Computed values

Nb substituting for Ga at the 180° domain wall on (21-30) in wurtzite GaN, IDB* domain wall, kink-to-kink distance 2½ cells, step carried by the kinks already present, charge state q = +2, planar defect density of 1 per 87 Å² of wall by r2SCAN+rVV10 (remark: not checked against measurements; uncorrected for its images' field, which can attract the wall) -> binding energy to the wall (positive if they attract) 0.202 eV, size of its energy difference between the two domains 0.000 eV
substitutional N on the O site at the 180° (11-20) domain wall of LiNbO3 (R3c), Y wall, q = -1, defect at rhombohedral fractional coordinates (0.25, 0.625, 0.875) of the non-polar parent, wall area per defect 82 Å² by HSE06 on r2SCAN+rVV10 geometries (remark: not checked against measurements; the two domains differ here, though by symmetry they shouldn't; uncorrected for its images' field, which can attract the wall) -> binding energy to the wall (positive if they attract) 0.173 eV, size of its energy difference between the two domains 0.037 eV